Calculated properties

a free-standing (111) film of 5 cation layers cut from monoclinic (P21/c) HfO2, with 4 × (O added as a peroxide) on each face per 49 Å² cell
functional: one-shot HSE06 on r2SCAN+rVV10 orbitals and geometries
remark: not checked against measurements; the k-mesh can miss a band edge
ionisation energy (mean of both faces): 8.09 eV
mean of the top- and bottom-surface EAs: 3.44 eV
calculated bandgap (counting any surface states): 4.66 eV

isolated slab with 8 metal-atom layers built from bulk ferroelectric Pca21 Hf$_{0.5}$Zr$_{0.5}$O$_2$ in the (100) orientation, polar axis along c, alternating Hf and Zr planes, 2 H$_2$O adsorbed per 26 Å² surface cell on each side
functional: r2SCAN+rVV10
remark: the same calculation in HSE06 missed its lab check; sensitive to the arrangement of H; the k-mesh can miss a band edge
bulk-referenced ionization potential of the positively polarized surface: 6.03 eV
ionization energy from the bulk VBM at the negative polar surface: 6.47 eV

nonpolar o-phase (Pbcn) ZrO$_2$ (001) film with 4 layers of metal ions and vacuum on both sides, hkl relative to a 5.0 Å × 5.6 Å × 5.2 Å cell, unpassivated
functional: one-shot HSE06 on r2SCAN+rVV10 orbitals and geometries
remark: not checked against measurements; the Pbcn crystal isn't quite a minimum; the film left that phase as it relaxed, and what it became depends on the search; the k-mesh can miss a band edge
ionisation energy (mean of both faces): 7.98 eV
mean of the top- and bottom-surface EAs: 2.29 eV
calculated bandgap (counting any surface states): 5.69 eV